DFT (PBEsol) predicts that CuCd2InSe4 (Cm) (+2% biaxial strain in the (010) plane, other dimensions held) has an energy relative to the unstrained cell of 7.755 meV/atom and a mean in-plane stress, positive in tension of 2.289 GPa.
DFT (PBEsol) predicts that SiGeO$_{4}$ (P1, No. 1) (+1% biaxial strain in the (100) plane, other dimensions held) has an energy relative to the unstrained cell of 0.630 meV/atom and a mean in-plane stress, positive in tension of 0.762 GPa.
DFT (PBEsol) gives GaAlS2Se (Cm) (+1% biaxial strain in the (100) plane) an energy relative to the unstrained cell of 1.047 meV/atom and a mean in-plane stress, positive in tension of 0.840 GPa.
BEEF-vdW gives indium monosulfide (R3m, No. 160) (-1.2% biaxial strain in the (0001) plane) an energy relative to the unstrained cell of 2.316 meV/atom and a mean in-plane stress, positive in tension of -1.034 GPa.
r2SCAN meta-GGA predicts that Ga$_{2}$AlBN$_{4}$ (P$\bar{4}$2m, No. 111) (+0.75% biaxial strain in the (001) plane) has an energy relative to the unstrained cell of 1.161 meV/atom and a mean in-plane stress, positive in tension of 2.764 GPa.
r2SCAN meta-GGA gives Ac$_{2}$Lu$_{2}$Te$_{5}$S (Cm, No. 8) (-2.4% biaxial strain in the (010) plane) an energy relative to the unstrained cell of 12.38 meV/atom and a mean in-plane stress, positive in tension of -2.567 GPa.
r2SCAN+D3(BJ) gives BaCu$_{2}$O$_{2}$ (I4$_{1}$/amd, No. 141) (+3% shear strain between [100] and [001]) an energy relative to the unstrained cell of 0.833 meV/atom and a shear stress of 0.546 GPa.
rSCAN predicts that GaTaO4 (Cmmm) (+2% uniaxial strain along [100]) has an energy relative to the unstrained cell of 7.139 meV/atom and a uniaxial stress, positive in tension of 10.95 GPa.
DFT (PBEsol) gives GeSi$_{4}$C$_{4}$Sn (I$\bar{4}$, No. 82) (-0.75% uniaxial strain along [001]) an energy relative to the unstrained cell of 0.503 meV/atom and a uniaxial stress, positive in tension of -1.633 GPa.
SevenNet-l3i5+D3(BJ) (machine-learned potential) gives K2FeGeTe4 (I-42m) (-1% uniaxial strain along [001]) an energy relative to the unstrained cell of 0.312 meV/atom and a uniaxial stress, positive in tension of -0.327 GPa.
r2SCAN meta-GGA predicts that AgAuAl$_{2}$O$_{4}$ (P$\bar{6}$m2, No. 187) (+3% uniaxial strain along [0001], other dimensions held) has an energy relative to the unstrained cell of 14.26 meV/atom and a uniaxial stress, positive in tension of 13.50 GPa.
Stillinger-Weber (force field) predicts that Cd4SSeTe2 (R3m) ((0001) biaxial strain, ε = +0.5%) has an energy relative to the unstrained cell of 0.450 meV/atom and a mean in-plane stress, positive in tension of 0.475 GPa.